First-principles data

According to rev-vdW-DF2, the saddle-point configuration for an inward C hop at the (Al,Rh)-terminated RhAl(110) surface (1.3 C atoms/nm², between its most stable site up to 2.15 Å deep and that 2.15 to 4.3 Å deep) has a frozen-host vibration frequency of the carbon atom for the softer of its two modes transverse to the path of 493 cm-1 and a wavenumber ν̃ of the higher of two localised C modes across the path in a static lattice of 766 cm-1. According to DFT-r2SCAN, an excess carbon atom in a-Ti42Si8N50 (in one cell, at the most stable site, with nearby atoms Si 1.88, Ti 2.09, Ti 2.18, Ti 2.23, Ti 2.30, Ti 2.30 Å away) (remark: a learned potential made the glass) has a ν_min of the three C modes (host fixed) of 439 cm-1, a rigid-host ν_vib(C) for the middle of the three modes of 581 cm-1 and a highest of the three C vibrational frequencies with host atoms fixed of 695 cm-1. According to DFT-r2SCAN, an excess carbon atom in a-WSi2 (in one cell, at the most stable site, with nearby atoms Si 1.96, W 2.07, W 2.09, W 2.11, W 2.11 Å away) (remark: a learned potential made the glass) has a ν_min of the three C modes (host fixed) of 598 cm-1, a rigid-host ν_vib(C) for the middle of the three modes of 650 cm-1 and a highest of the three C vibrational frequencies with host atoms fixed of 730 cm-1. According to rev-vdW-DF2, the transition state for diffusion of C into the stepped Mo(321) surface (1.8 C atoms/nm², between its most stable site on the surface and that up to 2.15 Å deep) has a frozen-host vibration frequency of the carbon atom for the softer of its two modes transverse to the path of 391 cm-1 and a wavenumber ν̃ of the higher of two localised C modes across the path in a static lattice of 695 cm-1.